DFT results

| Formula | Space group | System | Theory | Result |
|---|---|---|---|---|
| zinc-blende SnGe | - | - | DFT-LDA | density of states within about 0.4 eV of the Fermi level 0.091 states/eV per atom |
| Co$_{2}$Ni$_{3}$Si$_{10}$ | Immm | - | DFT-LDA | density of states within about 0.4 eV of the Fermi level 0.164 states/eV per atom |
| ZrScBC2 | Cmcm | - | DFT (PBEsol) | density of states within about 0.4 eV of the Fermi level 0.220 states/eV per atom; energy of mixing from Sc2BC2 and Zr2BC2 in the I4/mmm structure -29.05 meV/atom |
| Nb$_{5}$C$_{2}$N$_{3}$ | Cm | titanium on the niobium site (site 3 of 5), 1 in 15 | DFT (PBE) | density of states within about 0.4 eV of the Fermi level 0.495 states/eV per atom |